According to Boltzmann equation in r2SCAN, with Lu's mass set to 88.9, LiLuFeH₆ [No. 216] (temperature: 300, mass of: Lu, mass: 88.9) has an off-diagonal share of the phonon thermal conductivity at room temperature from r2SCAN Boltzmann transport with one atomic species assigned a different mass of 2.00 %, a four-phonon contribution to the total scattering rate of heat-carrying phonons at room temperature with one element's mass modified (BTE, r2SCAN) of 12.0 %, a phonon MFP at 50% κL accumulation at room temperature from the r2SCAN BTE with the atomic mass of one element modified of 37.1 nm, a κL along a at room temperature (BTE, r2SCAN, one element's mass modified) of 7.45 W m⁻¹ K⁻¹, a b-direction κph at room temperature from the Peierls–Boltzmann equation at the r²SCAN level, with one element assigned a different atomic mass of 7.45 W m⁻¹ K⁻¹ and a lattice thermal conductivity along the c axis at room temperature (BTE, r2SCAN, one element's mass modified) of 7.45 W m⁻¹ K⁻¹. According to r2SCAN's bands fitted to HSE06's (with spin-orbit coupling), BaTaNbSe₄ [No. 57] (temperature: 600, bands: hse06, carriers: holes, doping: 19) has an electronic band gap used (HSE06 hybrid functional, spin-orbit effects included) of 0.97 eV. At the r2SCAN+U+rVV10 level, calcite-type VBO3 [R-3c] shows an E_form of -2.6 eV atom⁻¹. According to evGW0, TiGe₃O₈ [No. 71] has a theoretical VBM–CBM gap of 4.6 eV. At the DFT-r2SCAN level, MgCo2O4 [P4122] (temperature: 300) shows a 4ph scattering rate Γ_4ph normalised by the total rate for heat-carrying modes at room temperature (BTE with r2SCAN force constants) of 3.5 % and a phonon MFP at 50% of cumulative κL at room temperature from the Boltzmann transport equation with r2SCAN of 140.5 nm. At the DFT-r2SCAN level, FeNi₆Zn [No. 123] shows an E_form of -0.1 eV atom⁻¹. At the DFT-r2SCAN level, MgHf₅N₆ [No. 12] shows an intrinsic resistivity at 300 K of 22 μΩ·cm. At the DFT-r2SCAN level, half-Heusler ZrPtPb shows an E_form of -0.9 eV atom⁻¹. At the r2SCAN+rVV10 level, Au₃TaTe₄(100) [No. 215] shows an ionization potential (IP) of 4.5 eV. At the DFT-r2SCAN level, Mg₃Rh₃In [No. 166] shows a density of 6.85 g cm⁻³, an energy relative to competing phases of 6 meV/atom and a D(EF) of 0.29 per eV per atom. At the DFT-r2SCAN level, AcGaN2 [P21/c] shows an E_form of -1.0 eV atom⁻¹. At the DFT-HSE06 level, CsSnBi [P-4m2] shows a theoretical minimum direct energy gap of 0.78 eV and a theoretical band gap including spin-orbit coupling of 0.81 eV. According to DFT-HSE06, Tl₃PbNbO₅ [No. 8] has a clamped-ion dielectric permittivity ε(∞) of 6.58, a minimum optical phonon frequency at q = 0 of 42 cm⁻¹ and a highest phonon frequency at Γ with the non-analytical term correction of 696 cm⁻¹. According to r2SCAN+rVV10, La2RuN3 [C2/c] has a shear modulus of 73 GPa and a tensile modulus of 190 GPa. According to Meep, on r2SCAN, Tc₃O₈ [No. 123] has a wire grid polarizer contrast ratio at 365 nm of 18.7 dB and a transmission of the wire grid at 365 nm of 67 %. At the DFT-r2SCAN level, CaAl3 [R-3m] shows a density of 2.48 g cm⁻³, an energy relative to competing phases of 8 meV/atom, an atomization energy per atom of 3.49 eV atom⁻¹ and a D(EF) of 0.42 per eV per atom. According to DFT-r2SCAN, Ti₆Fe₁₅Si₇ [No. 148] has a shear modulus of 157 GPa and a tensile modulus of 389 GPa. At the TASK level, Ga₃AlTeSe₃ [No. 8] shows a TASK-calculated energy separation between the lowest direct gap and the fundamental gap of 0.00 eV. According to DFT-r2SCAN, SrLa₇Ni₄Se₈S₈ [No. 8] has a magnetic moment of 0.0 μB/atom. According to anisotropic Eliashberg theory in r2SCAN, Cs₃Ag₂ [No. 12] (spin-orbit: if heavy) has an anisotropic Migdal–Eliashberg critical temperature Tc (r²SCAN, SOC-corrected where applicable) of 0.0 K. At the r2SCAN+U level, Cu2TiTa3O11 [Cc] (temperature: 300) shows a four-phonon scattering fraction for heat-carrying modes at room temperature from the Boltzmann transport equation with r2SCAN+U of 10.0 % and a thermal-conductivity-weighted median phonon mean free path Λ50 at room temperature (Boltzmann transport, r2SCAN with Hubbard U) of 12.0 nm. According to HSE06+D3, AlSb [F-43m] has a clamped-ion dielectric permittivity ε(∞) of 9.77, a minimum optical phonon frequency at q = 0 of 334 cm⁻¹ and a highest phonon frequency at Γ with the non-analytical term correction of 353 cm⁻¹. In the lab, it shows an electronic permittivity of 10.2 (optical dielectric constant). According to DFT-r2SCAN, lithia (Li₂O) [No. 141] has a shear modulus of 18 GPa and a tensile modulus of 49 GPa. In the lab, Li2O (Fm-3m) shows a Young's modulus of 140 GPa (ceramic). According to anisotropic Eliashberg theory in r2SCAN, Al₃B₈ [No. 191] (spin-orbit: if heavy) has an anisotropic Migdal–Eliashberg critical temperature Tc (r²SCAN, SOC-corrected where applicable) of 4.8 K.